Simulation summary

Crystal; Functional; Remark; 0 K thermochemical limit for the reaction [eV]
gas-phase dissociative ionization e⁻ + InMe(iPr) → InMe⁺ + iPr + 2 e⁻; PBE0-D3(BJ)//ωB97X-D3(BJ); not checked against measurements; 7.98